| Formula | Symmetry | Case | Functional | Remark | Result |
|---|---|---|---|---|---|
| WVC2 | P-6 | - | PET-OMat-S (machine-learned potential) | - | c44 151.3 GPa; Poisson's ratio (Voigt–Reuss–Hill average) 0.294; longitudinal acoustic velocity (polycrystalline average) 6.960 km/s; aggregate shear-wave velocity VS 3.757 km/s; Debye temperature (elastic) 567.4 K |
| Na2TlInBr4 | P2/m | uniaxial [100] strain of +3% | MACE-MPA-0 (machine-learned potential) | without LO-TO splitting | highest Γ-point phonon frequency 140 cm-1 |
| MgCdZn2Se4 | Pmm2 | - | PBEsol | - | K0 57 GPa |
| HfAuZn2 | F-43m | - | r²SCAN | - | softest optical mode frequency at q = 0 (negative if unstable) 112.8 cm-1 |